Simulation summary

| Compound | Symmetry | System | Functional | Result |
|---|---|---|---|---|
| CoPdSi2 | #31 | - | MACE-MPA-0 (machine-learned potential) | V/N 13.2 Å^3/atom |
| Ge2Si | #44 | at a pressure of 2 GPa | PBEsol | V/N 21.2 Å^3/atom |
| La2TiScO6 | #123 | - | PET-OMat-S (machine-learned potential) | V/N 13.0 Å^3/atom |
| zinc-blende aluminum monophosphide | - | - | GFN1-xTB (tight binding) | Hill-averaged shear modulus GH 37.89 GPa; VRH-averaged elastic modulus E 96.13 GPa; C11 102.5 GPa; C12 52.64 GPa; C44 50.14 GPa; VRH Poisson's ratio 0.269 |